amorphous gallium zinc oxide with an atomic Ga:Zn ratio of 2:1, Ga atom (neighbours O at 1.83, 1.83, 1.85 and 1.88 Å; nearest metal Ga at 2.88 Å; 1.93 Å from the defect) at an O vacancy (charge +2; the missing O was bonded to 2 Ga and 1 Zn; nearest metals Ga at 1.9 Å, Ga at 2.2 Å, Zn at 2.5 Å, Ga at 3.4 Å and Ga at 3.5 Å)
functional: LAK on r2SCAN geometries
remark: such values missed their lab check; a learned potential made the glass; the sign means little, as η is near 1
⁷¹Ga QCC (C_Q): -23.1 MHz
ηQ: 0.89

amorphous mixed oxide of indium, gallium and zinc in the atomic proportions 4:1:1, Ga atom (bonded to 4 O; 3.16 Å from the defect) at an O vacancy holding two H (charge 0; as two H on metals; the missing O was bonded to 4 In; nearest metals In at 2.1 Å, In at 2.2 Å, In at 2.3 Å, In at 2.4 Å and Ga at 3.2 Å)
functional: LAK on r2SCAN geometries
remark: such values missed their lab check; a learned potential made the glass
⁷¹Ga QCC (C_Q): 7.1 MHz